Simulation summary

Compound, System, Functional, Remark, Shortest nonbonded H···Ta distance between adsorbate H and surface Ta [Å], Largest change in Ru-C bond length on adsorption [Å], Maximum change in C–C bond length upon adsorption [Å]
"Ru(EtCp)2 adsorbed on θ-TaN(0001), with a full layer of NH in the places of the next N", "coverage 1.12 per nm², intact", r2SCAN+rVV10, an idealized termination, 3.21, 0.012, 0.010